DFT results

r²SCAN predicts that NdTiSbO₆ [P1̄] (gap: HSE06, wavelength: 589, thickness: 500) (remark: 4f levels left out) has a calculated Kane energy at the minimum direct band gap of 0.00 eV.
r2SCAN+U gives lithium nickel vanadate (LiNiVO₄) [P4₁22] (gap: HSE06, wavelength: 589, thickness: 500) a calculated Kane energy at the minimum direct band gap of 0.41 eV.